Compound  Space group  System  Method  Remark  Result
Bi₃SbTe₆  R3̄m  Cr interstitial, ordered phase of the alloy  r²SCAN+rVV10  -  distance from the Cr atom to its nearest neighbour, Te (charge +3) 2.80 Å; distance from the Cr atom to its nearest neighbour, Te (charge +2) 2.83 Å; distance from the Cr atom to its nearest neighbour, Te (charge +1) 2.87 Å
CdTe  -  Cd-site Cr  DD-RSH-CAM  this charge state isn't settled  distance from the Cr atom to its nearest neighbour, Te (charge +1) 2.74 Å; displacement of the Cr atom from the lattice site (charge +1) 0.05 Å; distance from the Cr atom to its nearest neighbour, Te (charge 0) 2.76 Å; displacement of the Cr atom from the lattice site (charge 0) 0.04 Å; distance from the Cr atom to its nearest neighbour, Te (charge -1) 2.78 Å; displacement of the Cr atom from the lattice site (charge -1) 0.05 Å